Computed values

Calculations on HfTiNi2Si2 [P-4m2] with MACE-MPA-0 (machine-learned potential) yield an energy of mixing from TiNiSi and HfNiSi in the F-43m structure of 3.035 meV/atom.